| crystal | system | theory | nearest-neighbor Sr-As distance (charge state +1) [Å] | distance of the Sr atom from the lattice site, charge +1 [Å] | nearest-neighbor Sr-As distance (charge state 0) [Å] | distance of the Sr atom from the lattice site, charge 0 [Å] | nearest-neighbor Sr-As distance (charge state -1) [Å] | distance of the Sr atom from the lattice site, charge -1 [Å] |
|---|---|---|---|---|---|---|---|---|
| cubic AlAs | Sr_Al | DFT-r2SCAN | 2.89 | 1.13 | 2.81 | 0.79 | 2.79 | 0.41 |